Computed values

P_N in wurtzite aluminium nitride in P6_3mc (charge +1, spin 1/2, about C3v symmetry, nucleus: Al with 4 N at 1.86 to 1.92 Å, 4.79 Å from the atom with the most spin, mean of 3 alike) was studied in r2SCAN on HSE06 geometries (remark: the sign means little, as η is near 1), where its quadrupole coupling eQVzz/h of ²⁷Al equals 5.21 MHz.

A C_Al-V_O pair in α-aluminum(III) oxide in R-3c (charge 0, spin 1/2, about C1 symmetry, nucleus: Al with 6 O at 1.82 to 2.01 Å, 2.9 Å from the atom with the most spin) was studied in DD-PBE0 on HSE06 geometries (remark: this charge is never the stable one), where its quadrupole coupling eQVzz/h of ²⁷Al equals 3.14 MHz and its net spin on the atom (in its Voronoi cell) equals 0.005 electrons.